{"compound": "SnAuPd₂Cu₄", "space_group": "Amm2", "method": "r2SCAN", "density [g/cm³]": 11.38, "mean distance to the nearest neighbour [Å]": 2.640, "lattice constant a [Å]": 4.434, "lattice constant b [Å]": 5.467, "lattice constant c [Å]": 9.420, "mean distance from Cu to its 12 nearest neighbours [Å]": 2.717}
{"compound": "CsRbNa4AsP", "space_group": "C2", "method": "HSE06", "density [g/cm³]": 2.701, "mean distance to the nearest neighbour [Å]": 3.133, "lattice constant a [Å]": 10.05, "lattice constant b [Å]": 14.70, "lattice constant c [Å]": 8.552, "β of the conventional cell [°]": 126.0}